Calculated properties

formula  space group  system  method  remark  Si 2p XPS chemical shift vs. the equivalent site in the defect-free crystal [eV]  Si 2p binding energy minus its site-averaged value in the defect-free lattice [eV]  initial-state contribution to the Si 2p core-level shift relative to the same site in the perfect crystal [eV]  final-state contribution to the Si 2p core-level shift relative to the same site in the perfect crystal [eV]
4H-SiC  No. 186  interstitial C next to a Sc dopant on a Si site, 4H polytype, charge +1, on the Si site with 4 C at 1.88 to 1.89 Å and the C site with 4 Si at 1.89 Å, atom: Si with 4 C at 1.84 to 1.88 Å, 2.6 Å from the defect  r2SCAN ΔSCF  such values missed their lab check; the frozen core may make Si's shifts 10 to 20% too large  0.74  0.76  0.79  -0.05